* triclinic Ra2B2O5 (P-1, No. 2): r²SCAN bulk modulus B 50 GPa
* orthorhombic EuAl3AmO7 (Cmm2, No. 35): r²SCAN magnetic moment per atom 1.1 Bohr magnetons per atom
* monoclinic Rb2Cd2Se2S (C2/m, No. 12): r2SCAN+rVV10 shifted to the HSE06 gap n_∞ 2.18, high-frequency dielectric constant ε_∞ 4.75, refractive index n (λ = 589 nm) 2.35, birefringence Δn at long wavelengths 0.086, birefringence Δn at 589 nm 0.136, direct-transition absorption onset at α = 1 × 10⁴ cm⁻¹ 2.41 eV
* tetragonal Ca2Pd3PtGa4 (P-4m2, No. 115): r²SCAN bare conduction-electron plasma energy E_p 4.66 eV, minimum unscreened plasma energy over polarizations 4.15 eV, lowest plasmon excitation energy 12.73 eV, plasmonic quality factor −ε_1/ε_2 at 633 nm 1.2, solar absorptance α_s (opaque) 28 %, daylight transmission at 10 nm thickness 37 %
* Ca4Zr3TaN8 (R-3m): r²SCAN (remark: metallic, and in good metals electrons carry most of the heat) bulk/shear modulus ratio 1.31, longitudinal sound velocity v_L 7.99 km/s, speed of sound (transverse waves) 4.91 km/s, average elastic wave velocity v_m 5.42 km/s, T_D 688 K, κ_min 1.8 W/m·K
* GdRhTe (F-43m): r²SCAN magnitude of the spin contribution to the gadolinium magnetic moment in the presence of SOC 7.02 μ_B, magnitude of the spin contribution to the rhodium magnetic moment in the presence of SOC 0.16 μ_B, total spin magnetic moment with spin-orbit coupling 6.97 μB per formula unit
* tetragonal Sr2AlMoO6 (I4/mmm, No. 139): HSE calculated minimum direct band gap 1.31 eV
* cubic CrMnFeGa (F-43m, No. 216): r²SCAN average Cr Bader charge 0.41 e, average Mn Bader charge 0.25 e, average Fe Bader charge -0.33 e, average Ga Bader charge -0.33 e
* tetragonal Sc2Co4GaGe3 (P-4m2, No. 115): r²SCAN 4p orbital population per Ga atom (occupied states) 2.4, barycentre of the filled part of the Ga 4p band referenced to the Fermi energy -4.02 eV, 4s orbital population per Ge atom (occupied states) 1.4, barycentre of the filled part of the Ge 4s band referenced to the Fermi energy -9.35 eV, 4p orbital population per Ge atom (occupied states) 3.1, barycentre of the filled part of the Ge 4p band referenced to the Fermi energy -3.69 eV
* tetragonal CuAg4Ga4 (I4/mmm, No. 139): r²SCAN free-carrier plasma frequency 7.07 eV, root-mean-square Fermi velocity 10.6 ×10⁵ m/s, product of electrical resistivity ρ and carrier mean free path λ 10.9 ×10⁻¹⁶ Ω m², min. plasma freq. 6.39 eV, largest principal plasma frequency 8.27 eV, figure of merit ρλ along the optimal transport axis 8.37 ×10⁻¹⁶ Ω m²
* Sr3AuIn3 (C2/m): r²SCAN Sr 4d contribution to N(E_F) in states per eV per Sr atom 0.49, Au 5d contribution to N(E_F) in states per eV per Au atom 0.10, In 5s contribution to N(E_F) in states per eV per In atom 0.039, In 5p contribution to N(E_F) in states per eV per In atom 0.79
* Na2MnScTe4 (P2/m): r2SCAN+rVV10 free-carrier plasma frequency 1.86 eV, root-mean-square Fermi velocity 3.67 ×10⁵ m/s, product of electrical resistivity ρ and carrier mean free path λ 56.7 ×10⁻¹⁶ Ω m², min. plasma freq. 0.93 eV, largest principal plasma frequency 2.21 eV, figure of merit ρλ along the optimal transport axis 40.2 ×10⁻¹⁶ Ω m²